## AgPbSeF [P4/nmm], -1.5% biaxial strain parallel to (001), zero out-of-plane strain
PBEsol results
remark: without LO-TO splitting
top optical phonon: 258 cm⁻¹